* Ga4Te3Se [P-6m2]: PET-MAD-S 1.6+D3(BJ) (machine-learned potential) bulk modulus 28 GPa
* Mo2Se3Te [P3m1], under biaxial strain of +1.5% in the (0001) plane: PBE+D3(BJ) lattice constant a 3.381 Å, lattice constant c 12.89 Å, density 7.242 g/cm³, mean distance to the nearest neighbour 2.571 Å, shortest distance from Mo to its first shell of neighbours 2.537 Å, longest distance from Mo to its first shell of neighbours 2.709 Å
* LaPb2TaO6 [P4/mmm]: PBE lowest optical phonon at the zone centre (negative if imaginary) -328.7 cm⁻¹
* ZnIn2S4, two-dimensional crystal, isotropic in-plane strain of -2.4%: revPBE (remark: doubtful) work function 3.95 eV
* Pt2PdNiSi4 [Pm], under biaxial strain of -2.4% in the (100) plane: MACE-MPA-0 (machine-learned potential) energy relative to the unstrained cell 14.62 meV/atom, mean in-plane stress, positive in tension -6.921 GPa
* CdZnO2 [P3m1], under biaxial strain of -1.2% in the (0001) plane: PET-OMAD-S (machine-learned potential) energy relative to the unstrained cell 1.816 meV/atom, mean in-plane stress, positive in tension -1.713 GPa
* Ba3PbTa2O9 [P63/mmc]: r²SCAN hole mass (harmonic mean over directions) 0.919 m_e
* WNbP2Br2 [P-6m2], under biaxial strain of -1.6% in the (0001) plane: r²SCAN+rVV10 computed band gap 0.00 eV